DFT results

Formula	Symmetry	System	Method	Remark	Result
La8NP3Te4	#166	-	PBEsol	-	N(E) within ~0.4 eV of EF 0.397 states/eV per atom
LiAlSe2	Pna21	(010) surface, 8.3 Å film	PET-OMAD-S+D3(BJ) (machine-learned potential)	-	E_surf 0.71 J/m²
In2N6Sc3Y	#5	-	TM	doubtful: it includes the strain energy of another functional's geometry	heat of formation -1.24 eV per atom
IrSn2	#225	Rh dopant on an Ir site (RhIr), sublattice concentration 1/8	r²SCAN	-	N(E) within ~0.4 eV of EF 0.404 states/eV per atom
AlAsB2P2	#36	neutral P vacancy (VP) (next to 2 B), relative to the pure elements, supercell of 72 atoms	PET-OMat-S (machine-learned potential)	-	defect formation energy 2.64 eV
Au6Ga4Sr	#187	Cd dopant on a Ga site (CdGa) (9-fold site), sublattice concentration 1/12	PBEsol	-	N(E) within ~0.4 eV of EF 0.339 states/eV per atom
Mg2Au4AgAl	R-3m	-	SG4	doubtful: it includes the strain energy of another functional's geometry	heat of formation -0.43 eV per atom
BaAuSn	P-6m2	(11-20) surface, 7.3 Å film	SG4	-	N(E) within ~0.2 eV of EF 0.674 states/eV per atom
CrNb	#221	neutral Nb vacancy (VNb), supercell of 32 atoms	r²SCAN	-	N(E) within ~0.4 eV of EF 1.101 states/eV per atom
Al2As2BP	#156	(11-20) facet, 5.6 Å thick film	HSE06	doubtful: it includes the strain energy of another functional's geometry	E_surf 0.44 J/m²
lanthanum disilicate	#12	-	SevenNet-l3i5+D3(BJ) (machine-learned potential)	-	lowest q = 0 optical phonon frequency ν_opt (minus sign if imaginary) 49.08 cm^-1
orthorhombic perovskite potassium niobium oxide	-	Hf dopant on a K site (HfK), Hf doping level: 25%	r²SCAN	doubtful: the moment doesn't fit the electron count, so bands are partly filled on this k-mesh	net magnetic moment of the simulation cell (spin only) 1.25 μ_B; maximum atom-resolved spin moment 0.176 μ_B